orthorhombic AlK2NaO3 (space group Cmme), site: K by r2SCAN+U ΔSCF, scaled to measurement → predicted lowest 4f → 5d excitation energy of Eu²⁺ 2.48 eV
monoclinic NO4PSr3 (space group Cc) by r2SCAN+U ΔSCF, scaled to measurement → predicted lowest 4f → 5d excitation energy of Eu²⁺ 2.32 eV
orthorhombic BaCaS3SeSi (space group Pnma) by r2SCAN+U ΔSCF, scaled to measurement → predicted lowest 4f → 5d excitation energy of Eu²⁺ 2.79 eV
rhombohedral sodium metaborate (space group R-3c) by r2SCAN+U ΔSCF, scaled to measurement → predicted lowest 4f → 5d excitation energy of Eu²⁺ 2.76 eV
KBr (space group P42/mmc) by r2SCAN+U ΔSCF estimate, scaled to measurement → predicted lowest 4f → 5d excitation energy of Eu²⁺ 2.42 eV
orthorhombic Ca2N3P (space group Cmce) by r2SCAN+U ΔSCF, scaled to measurement → predicted lowest 4f → 5d excitation energy of Eu²⁺ 1.80 eV
SrBeF4 (space group P21/c) by r2SCAN+U ΔSCF, scaled to measurement → predicted lowest 4f → 5d excitation energy of Eu²⁺ 3.63 eV
cubic B3Ba4KN6 (space group Im-3m) by r2SCAN+U ΔSCF, scaled to measurement → predicted lowest 4f → 5d excitation energy of Eu²⁺ 2.44 eV